We ran DFT (PBEsol) on MnCo3 in P4/mmm and found that its lowest zone-centre optic mode frequency (negative when imaginary) is 210.4 1/cm.